HSE06 gives Ta3W [Immm] a transverse wave speed cT in a polycrystalline solid of 2.306 km s⁻¹ and a Debye temperature ΘD from the average sound velocity of 296.4 K.
HSE06 gives CrMoFe2As4 [Pm] a magnetic moment of 1.02 Bohr magnetons per atom.